First-principles data

Crystal  System  Theory  Remark  Ground-state QTAIM charge of F [e]  Final-state Bader charge of F, including the core-hole charge [e]  Increase in the adsorbate's Bader electron population with the core hole (an overestimate of the charge transfer)
bare monoclinic-phase HfO2 (001) substrate  F atom (bonded to W, and to Hf of the surface; F-W 1.96 Å, F-surface Hf 2.36 Å) of intact adsorbed WF6, θ = 0.95 nm⁻²  r2SCAN on r2SCAN+rVV10 geometries  the surface is metastable, as it has a lower form; at best metastable, as a reacted form is lower; a bond of the surface opens  -0.68  0.01  0.28